DFT results

| compound | symmetry | case | functional | theoretical band gap [eV] |
|---|---|---|---|---|
| tetragonal V8Mo | I4/mmm | (100) facet, 13.4 Å slab | HISS | 0.0 |
| hexagonal ScRhAs | P-62m | (10-10) facet, 17.0 Å slab | DFT-HSE06 | 0.0 |
| tetragonal NbPt8 | I4/mmm | (001) facet, 7.8 Å slab | DFT-PBEsol | 0.0 |
| LaCN2F | P21/m | (110) surface, 12.6 Å film | HISS | 4.7 |
| tetragonal LaRuNAs | P4/nmm | - | DFT-HSE06 | 0.0 |
| MgHg3S3Se | R3m | (11-20) surface, 10.4 Å film | HISS+SOC | 1.9 |
| MoIr | - | (110)-oriented film, around 10 Å thick, {100} surface in the parent cubic setting, substitutional Cu on the outermost Ir sites | DFT-HSE06 | 0.0 |
| LaNiSiN | P4/nmm | (100) surface, 5.7 Å film | DFT (LDA) | 0.0 |
| hexagonal Mg4IrPtAl2 | P-6m2 | - | DFT-HSE06 | 0.0 |
| tetragonal PbSnSe2 | P4/nmm | (001) facet, 12.1 Å slab | mBEEF | 0.7 |
| MgAs2O6 | P-31m | - | PBEsol+D3(BJ) | 3.4 |
| D019 TiCo3 | P63/mmc | - | BEEF-vdW | 0.0 |